Calculations on an iron atom occupying a zirconium lattice site (Fe_Zr) in t-ZrO2 with HSE06 (remark: this charge state isn't settled) yield a Fe–O nearest-neighbour bond length for charge -2 of 2.08 Å, an off-center displacement of Fe (charge state -2) of 0.02 Å, a Fe–O nearest-neighbour bond length for charge -4 of 2.03 Å and an off-center displacement of Fe (charge state -4) of 0.16 Å.
With r2SCAN, we obtain for (O2)_i in amorphous In–Ga–Zn–O (In:Ga:Zn = 1:1:2) (remark: a learned potential made the glass; not checked against measurements; it may sooner change its charge at most sites; a lower hop is often missed; one hop doesn't show how mobile it is; the sites that gave a value needn't be typical) a scatter (one standard deviation) among sites beside voids of the barrier for the easiest single jump of O2 to another position in charge state 0 of 0.42 eV.
Calculations on OH/H2O-terminated GaN(0001) (3:1, one ligand on every top Ga) after HCl adsorption at 7.6 nm⁻² (1.05 nm^2 surface supercell) with r²SCAN+rVV10 (remark: a rebuilt layer, which a real surface needn't reach; the polar slab has an unscreened field; the starting surface has a lower form) yield a pre-modification mean Bader charge, lifted surface N bonded to 3 added H of -1.66 e and a mean Bader charge after the modification, lifted surface N bonded to 3 H of the added atoms of -1.12 e.
With collision-limit rate theory on ωB97M-V//ωB97X-D3(BJ), we obtain for the gas-phase ligand exchange HfH3Cl + AlH3 → HfH4 + AlH2Cl (remark: not checked against measurements; no saddle was found, and the real rate may be far lower; the pair may be trapped as a complex) a log10 k∞ at 100 °C (upper limit, k∞ in cm³ molecule⁻¹ s⁻¹) of -17.9, a log10 k∞ at 200 °C (upper limit, k∞ in cm³ molecule⁻¹ s⁻¹) of -16.1, a log10 k∞ at 300 °C (upper limit, k∞ in cm³ molecule⁻¹ s⁻¹) of -14.9 and a log10 k∞ at 400 °C (upper limit, k∞ in cm³ molecule⁻¹ s⁻¹) of -14.1.